Task: estimate the RPBE//rev-vdW-DF2 result for the reaction Si2Cl6* → SiCl2SiCl3* + Cl* on Co/Si-terminated CoSi(100) precovered with 3.4 CO per nm² (1.17 nm² cell) (remark: the reactant is unbound in this method, so this means little).
Answer: activation energy from the adsorbed reactant 0.06 eV

Task: estimate the result of a mean-field microkinetic model on rev-vdW-DF2 (worse than guessing on published processes) for tungsten thermal ALD on the W(110) surface by alternating W(C6H6)2 and N2O pulses (doses: 10 Pa for 2 s then 100 Pa for 10 s, with 5 s purges) (remark: this model missed its lab check; the model has no sink for the precursor's carbon, so any that stays limits growth; no sign that the precursor is stable; saturation is unsure, as dense layers rebuild the surface; rests on which adsorbates are assumed to crowd each other; the precursor may go on decomposing, so the real window may end far lower; the film may be impure).
Answer: upper temperature limit of the ALD window (scanned from 50 to 400 °C) 400 °C

Task: estimate the r2SCAN meta-GGA result for beryllium on the aluminum site complexed with a missing arsenic atom in cubic AlAs (charge -1, Cs symmetry, atom: the defect's Be, with 3 As as neighbours).
Answer: ωE (stiffest axis, all other atoms clamped) 529 cm-1, single-atom vibrational frequency along the axis of intermediate stiffness with all other atoms frozen 526 cm-1 and Einstein wavenumber along the softest principal axis (all other atoms fixed) 292 cm-1

Task: estimate the ωB97M-V/SMD//B3LYP-D4 result for the NH3-aided aqueous reaction of water with the SiGe model cluster GeH(SiH3)(OH)-SiH3 that breaks the Ge–Si bond (3 extra explicit H2O, [etchant] = 1 M, associative pathway) (remark: this method missed its lab check; in ωB97M-V/SMD it lies below a neighboring minimum, so is no barrier from that side).
Answer: first transition-state free energy with respect to infinitely separated reactants (germanium–oxygen bond formation and hydrogen transfer, 25 °C) 45.0 kJ/mol

Q: What does LC-ωPBE-D3(BJ)/SMD//B3LYP-D4 give for Si–O bond cleavage in SiF3-OH by H3PO4 with H3O⁺ in aqueous solution (with 3 extra water molecules treated explicitly, 1 mol L⁻¹ preassembled etchant, via an associative pathway) (remark: this method missed its lab check)?
A: The Gibbs energy change ΔG for forming the prereaction complex from the separated reactants at 25 °C is 29.7 kJ/mol, the activation free energy from the separated reactants to the first transition state (Si–O bond formation) at 25 °C is 40.4 kJ/mol, the Gibbs free energy at 25 °C of adduct intermediate Int1 referenced to the infinitely separated reactants is 11.6 kJ/mol, the relative Gibbs energy of TS2 (hydrogen transfer, 25 °C, separated reactants as zero) is 38.9 kJ/mol, the ΔG of the second intermediate vs. separated reactants (adduct, 25 °C) is 24.9 kJ/mol and the Gibbs free energy of TS3 (Si-O bond cleavage and H transfer) relative to the separated reactants at 25 °C is 59.4 kJ/mol.

Task: estimate the DFT-LDA result for a parallel bilayer of GaSe-type AlS on GaS in AbbA CaaC stacking (sites lettered from the bottom, anions in capitals, strained to a common lattice) (remark: not checked against measurements).
Answer: theoretical band-gap energy 1.69 eV

Q: What does r²SCAN+rVV10 with HSE06 band edges give for rhenium on the magnesium site in ordered Mg0.75Cd0.25Te in P-43m (chemically ordered alloy) (remark: spin-orbit coupling matters here, and is left out; less sure for a partly filled d or f shell; the host's gap may be too narrow)?
A: The (+2/+1) charge transition level above the VBM is 0.62 eV and the (+2/+1) charge transition level below the CBM is 2.13 eV.

Q: What does harmonic transition-state theory on RPBE//rev-vdW-DF2 give for the reaction Ir(C2H4)2(acac)* + O* → Ir(C2H4)2* + CH3C(O)2CHC(CH3)O* on Ir(100) (acac: acetylacetonate) (remark: the path may rise further; only an estimate, as no saddle converged)?
A: The log₁₀(k1/s⁻¹), forward step, per site with θ = 1 for each adsorbed reactant, T = 200 °C is 2.2, the log₁₀(k1/s⁻¹), forward step, per site with θ = 1 for each adsorbed reactant, T = 300 °C is 4.2 and the log₁₀(k1/s⁻¹), forward step, per site with θ = 1 for each adsorbed reactant, T = 400 °C is 5.6.